| crystal | space group | case | expt. | method | result |
|---|---|---|---|---|---|
| alpha-O₂Te | P4₁2₁2, no. 92 | - | density 6 g/cm³ (α (paratellurite), single crystal), cohesive energy 3.57 eV per atom (heats of formation) | r2SCAN | mass per unit volume 5.86 g cm⁻³; energy relative to the most stable decomposition products -63 meV atom⁻¹; E_coh per atom 3.71 eV/atom |
| CuLiP₄Rb₄Sc₂ | P-42m, no. 111 | - | - | r2SCAN+rVV10 | shear elastic modulus 19 GPa; E 48 GPa |
| Sr6CaZr(BO3)6 | R-3 | - | - | r2SCAN+rVV10 | bulk modulus K 78 GPa |
| B₆HfMgO₁₈Sr₆ | R-3, no. 148 | - | - | r2SCAN+U ΔSCF, scaled to measurement | est. first 4f-to-5d transition energy of Ce(III) in absorption 4.06 eV |
| ScAu2Al | Fm-3m | (110) surface, slab: large | - | learned potential, on a structure that it relaxed and DFT didn't | MLIP adsorption energy of H (MLIP-relaxed structure, no DFT relaxation) -0.37 eV; MLIP adsorption energy of S (MLIP-relaxed structure, no DFT relaxation) -2.60 eV; MLIP-predicted adsorption energy difference (H minus S) at the MLIP-optimized geometry without DFT reoptimization 2.23 eV |
| SSc₂Te₂ | R-3m, no. 166 | - | - | r2SCAN | total magnetic moment per atom 0.00 Bohr magnetons per atom |
| H₁₃Mn₃O₁₇P₇ | P1, no. 1 | - | - | r2SCAN+U+rVV10 | mass per unit volume 2.12 g cm⁻³; energy relative to the most stable decomposition products 35 meV atom⁻¹ |
| BiLa₇O₁₂ | R-3, no. 148 | - | - | r2SCAN+rVV10 | bulk modulus K 123 GPa |